Computed values

When a two-dimensional crystal of SnS (uniaxial Δa/a_0 = +0.8%, with a the shortest lattice vector) is calculated with PBEsol, the lattice constant a is 4.072 Å, the lattice constant b is 4.076 Å, the mean distance to the nearest neighbour is 2.556 Å, the height between the outermost atoms is 2.824 Å, the shortest distance from S to its first shell of neighbours is 2.556 Å and the longest distance from S to its first shell of neighbours is 2.789 Å.
When Cd4IrSr (No. 51) is calculated with PBEsol, the lattice constant a is 8.533 Å, the lattice constant b is 4.322 Å, the lattice constant c is 7.481 Å, the density is 8.782 g/cm³, the mean distance to the nearest neighbour is 2.780 Å and the shortest distance from Cd to its first shell of neighbours is 2.642 Å.
When Sn3Ge2Si (No. 8) (-3.6% axial strain in the [100] direction) is calculated with r2SCAN, the lattice constant a is 13.72 Å, the lattice constant b is 4.310 Å, the lattice constant c is 6.118 Å, the density is 5.325 g/cm³, the mean distance to the nearest neighbour is 2.517 Å and the shortest distance from Si to its first shell of neighbours is 2.369 Å.
We ran LDA on Ga5InAs3Sb3 (No. 156) and found that its lattice constant a is 4.165 Å, its lattice constant c is 20.63 Å, its density is 5.643 g/cm³ and its mean distance to the nearest neighbour is 2.517 Å.
When a two-dimensional crystal of MoWNb2S6Se2 is calculated with PBEsol, the lattice constant a is 6.524 Å, the lattice constant b is 11.30 Å, the mean distance to the nearest neighbour is 2.430 Å, the height between the outermost atoms is 3.270 Å, the shortest distance from S to its first shell of neighbours is 2.398 Å and the longest distance from S to its first shell of neighbours is 2.454 Å.
We ran PBE+D3(BJ) on PtHfS4 (No. 10) ((100)-plane biaxial strain: +2.4%) and found that its lattice constant a is 5.513 Å, its lattice constant b is 3.676 Å, its lattice constant c is 6.003 Å, its density is 6.855 g/cm³, its mean distance to the nearest neighbour is 2.452 Å and its shortest distance from Pt to its first shell of neighbours is 2.428 Å.
We ran PBE on Al2Ga2InAs5 (No. 8) (+1% axial strain in the [010] direction) and found that its lattice constant a is 13.65 Å, its lattice constant b is 4.165 Å, its lattice constant c is 10.09 Å, its density is 4.550 g/cm³, its mean distance to the nearest neighbour is 2.502 Å and its shortest distance from As to its first shell of neighbours is 2.472 Å.
We ran PBE on Ti3Sr2BaO9 (No. 164) and found that its lattice constant a is 5.609 Å, its lattice constant c is 6.864 Å, its density is 5.330 g/cm³ and its mean distance to the nearest neighbour is 2.141 Å.
We ran PBE+U on Ru4Mn3CdO12 (No. 204) and found that its lattice constant a is 7.593 Å.
When V2GeO (No. 65) (external pressure of 4 GPa) is calculated with PBEsol, the lattice constant a is 5.000 Å, the lattice constant b is 7.314 Å, the lattice constant c is 2.596 Å, the density is 6.666 g/cm³, the mean distance to the nearest neighbour is 2.105 Å and the shortest distance from Ge to its first shell of neighbours is 2.500 Å.
We ran PBEsol on NbTaLi2O6 (No. 148) and found that its lattice constant a is 5.166 Å, its lattice constant c is 13.73 Å, its density is 6.025 g/cm³, its mean distance to the nearest neighbour is 1.982 Å, its shortest distance from Nb to its first shell of neighbours is 1.979 Å and its longest distance from Nb to its first shell of neighbours is 1.979 Å.
We ran rev-vdW-DF2 on CuGeAl2Te5 (No. 156) and found that its lattice constant a is 4.011 Å, its lattice constant c is 16.42 Å, its density is 6.011 g/cm³ and its mean distance to the nearest neighbour is 2.781 Å.